r²SCAN gives Y5Ru2Pt intermetallic (I4/mcm, #140) a DOS(E_F) of 0.76 per eV per atom. r2SCAN+U+rVV10 predicts that the cesium thallium copper chloride CsTl2CuCl5 (I422, #97) has a mean atoms-in-molecules (AIM) basin volume for Cs of 35.7 Å^3, a mean atoms-in-molecules (AIM) basin volume for Tl of 29.0 Å^3, a mean atoms-in-molecules (AIM) basin volume for Cu of 13.1 Å^3 and a mean atoms-in-molecules (AIM) basin volume for Cl of 30.1 Å^3. r²SCAN predicts that the ruthenium aluminum germanide Ru6Al5Ge (Cmmm, #65) has a bulk modulus K of 227 GPa. r²SCAN predicts that Hf4PN3 (P63/mmc) has a plasma frequency of 2.85 eV, an RMS Fermi velocity of 4.87 ×10⁵ m/s, a λ × ρ_0 of 31.6 ×10⁻¹⁶ Ω m², a ħω_p,min of 2.74 eV, a max. plasma freq. of 2.90 eV and an electrical resistivity times electron mean free path (ρ·λ) for transport along the best axis of 30.4 ×10⁻¹⁶ Ω m². r2SCAN+rVV10 gives C6H4N2O7 (P21, #4) a C46 of -4.2 GPa. HSE gives the strontium tin telluride SrSnTe3 (Pnma, #62) a calculated band gap of 0.00 eV. r²SCAN gives LaZn intermetallic (Pnma, #62) a mean atoms-in-molecules (AIM) basin volume for La of 28.3 Å^3 and a mean atoms-in-molecules (AIM) basin volume for Zn of 26.0 Å^3. r2SCAN+rVV10 predicts that the lithium silver rhodium bromide LiAg2RhBr6 (R3, #146) has a cell volume per atom of 25.1 Å3/atom.